Simulation summary

PBEsol predicts that Zr_Nb^0 in Zr3NbC2N2 [R-3m] (32-atom supercell, elemental reference states) has a formation energy of -0.48 eV.

LDA gives a nanosheet of ZrSnS2Te2 [Pm] (5L) a density of states within about 0.2 eV of the Fermi level of 0.267 states/eV per atom.

r²SCAN predicts that CaRuO4 [I4_1] has a largest spin moment on one atom of 0.906 μB.

AM05 gives SrPtZn(11-20) surface [P6_3/mmc] (film thickness 6.5 Å) a surface energy of 1.19 J/m².